MACE-MPA-0 (machine-learned potential) predicts that K3Na2Br5 (I4/mmm) (remark: without LO-TO splitting) has a highest Γ-point phonon frequency of 171 cm⁻¹. GGA-PBEsol predicts that Lu2 Se1 Si1 (#166) (remark: without LO-TO splitting) has a highest Γ-point phonon frequency of 321 cm⁻¹. MACE-MPA-0 (machine-learned potential) gives Ba1 Bi1 Na1 S3 (#11) (remark: without LO-TO splitting) a highest Γ-point phonon frequency of 275 cm⁻¹. N12 gives Au2 Ge1 Mg1 Se4 (#121) (remark: without LO-TO splitting) a highest Γ-point phonon frequency of 268 cm⁻¹. HSE06 hybrid DFT predicts that Au2 Ga2 Ni3 (#166) (remark: without LO-TO splitting) has a highest Γ-point phonon frequency of 251 cm⁻¹. GGA-PBEsol predicts that CsRbNaYCl6 (F-43m) (remark: without LO-TO splitting) has a highest Γ-point phonon frequency of 290 cm⁻¹. HSE06 hybrid DFT predicts that MgTaPt6 (P4/mmm) (remark: without LO-TO splitting) has a highest Γ-point phonon frequency of 279 cm⁻¹. GGA-PBEsol gives Mo5Ru3Ni2 (Cm) (remark: without LO-TO splitting) a highest Γ-point phonon frequency of 273 cm⁻¹. MACE-MPA-0 (machine-learned potential) gives V2MoO6 (P-31m) (remark: without LO-TO splitting) a highest Γ-point phonon frequency of 443 cm⁻¹. SevenNet-l3i5 (machine-learned potential) gives Ba1 Ca3 O12 (#5) (remark: without LO-TO splitting) a highest Γ-point phonon frequency of 865 cm⁻¹. MACE-MPA-0+D3(BJ) (machine-learned potential) gives Cs1 Li2 O4 Rb1 Sn1 (#2) (remark: without LO-TO splitting) a highest Γ-point phonon frequency of 649 cm⁻¹. GGA-PBEsol predicts that Ni3 Pt1 Sr2 (#166) (remark: without LO-TO splitting) has a highest Γ-point phonon frequency of 205 cm⁻¹. GGA-PBEsol gives B2 Ir3 Pu1 (#191) ((0001) biaxial strain, ε = +0.8%) (remark: without LO-TO splitting) a highest Γ-point phonon frequency of 652 cm⁻¹. SevenNet-l3i5 (machine-learned potential) gives C5 Nb1 Si3 W1 (#156) (remark: without LO-TO splitting) a highest Γ-point phonon frequency of 859 cm⁻¹. PET-OMAD-S (machine-learned potential) gives Ta5 V2 (#139) (remark: without LO-TO splitting) a highest Γ-point phonon frequency of 237 cm⁻¹. PET-MAD-S 1.6 (machine-learned potential) gives Bi1 Hf2 Sb1 Ti2 (#107) (remark: without LO-TO splitting) a highest Γ-point phonon frequency of 295 cm⁻¹.